Task: estimate the HSE result for rhombohedral NaLuO2 in R-3m.
Answer: calculated min. direct gap 5.58 eV

Task: estimate the r²SCAN result for rhombohedral Fe8Al in R-3.
Answer: largest site-resolved magnetic moment 2.76 μB, spontaneous magnetization 2.20 T, unsigned degree of spin polarisation at EF 34 % and ferromagnetic stabilization energy relative to the lowest competing magnetic order 253 meV per magnetic atom